{"compound": "clean Cu(111) vs. amorphous HfO₂ with 6.7 OH/nm²", "system": "initial uptake of tetrakis(tert-butoxo)hafnium after the inhibitor pyridine (100 Pa; a layer with a one-molecule gap in each cell wherever it stays), P_prec = 10 Pa", "method": "transition-state theory on r2SCAN+rVV10 (no better than guessing on published processes)", "remark": "this method missed its lab check on sticking probabilities; first steps on ideal surfaces, not a film's selectivity; one patch of a glass that a learned potential made; the limits are for a further step that takes 1 s or no time; this approach missed its lab check on selectivity; uptake on Cu(111) is rough", "minimum log10 ratio of the uptake rate on Cu(111) to that on HfO₂ at 350 °C": -3.9, "upper bound on log10 of the uptake-rate ratio, Cu(111) to HfO₂, at 350 °C": -0.2}